Calculated properties

| Formula | Space group | Method | Cell volume per atom [A^3/atom] |
|---|---|---|---|
| tetragonal ZrTi3O8 | P-4m2, No. 115 | GFN1-xTB (tight binding) | 11.0 |